DFT results

## Sc3HfN4 in Cmmm, -3% uniaxial strain along [001]
PBEsol results
calculated bandgap: 0.00 eV